Calculated properties

We ran r2SCAN on Ga2SnO4 (space group Ama2) and found that its r.m.s. amplitude of vibration of gallium parallel to the a axis at 298 K is 0.093 Å, its r.m.s. amplitude of vibration of gallium parallel to the b axis at 298 K is 0.097 Å, its rms displacement of Ga along c at 298 K is 0.079 Å, its r.m.s. amplitude of vibration of tin parallel to the a axis at 298 K is 0.110 Å, its r.m.s. amplitude of vibration of tin parallel to the b axis at 298 K is 0.095 Å and its rms displacement of Sn along c at 298 K is 0.105 Å.